Si, C–Au defect pair (CSi–AuSi), charge state -1, S = 1, approximately C_3v symmetry
functional: r2SCAN on HSE06 geometries
combined contribution of all gold atoms to the net spin magnetisation: 0.36 electrons
combined contribution of all carbon atoms to the net spin magnetisation: 0.02 electrons
combined contribution of all silicon atoms to the net spin magnetisation: 1.62 electrons